Calculated properties

formula	case	theory	remark	result
S substituting for Cu at the coincidence interface of Al-terminated θ-CuAl2(001) with Ti(0001)	one solute atom per 1.08 nm², matched at 3:15 surface cells, rotated by 15°, Ti strained by 0.1% and -3.6%	r2SCAN	not checked against measurements; an idealized interface, with no sites tried inside the Ti; the partner has distorted; the host has moments that may be an artifact; the interface was relaxed in a higher electronic state; the conductor would break within itself first	free-surface segregation energy from a substitutional site in bulk CuAl2 (negative if bound) (solute on the Ti fracture surface) -3.96 eV
amorphous phase of InGaZnO₄ (3 K/ps quench)	O atom (bonded to 1 In, 1 Ga and 1 Zn; 3.56 Å from the defect) at interstitial H (charge -1; as a hydroxyl; nearest metals Ga at 2.6 Å, Ga at 2.6 Å, Zn at 3.1 Å, Zn at 3.1 Å and Zn at 3.2 Å)	HSE06 on r2SCAN geometries	such values missed their lab check; a learned potential made the glass; metals trap two of the electrons, and in HSE06 such forms are almost never as stable as charge +1; includes a lasting rearrangement of the glass	oxygen-17 quadrupolar coupling C_Q -1.76 MHz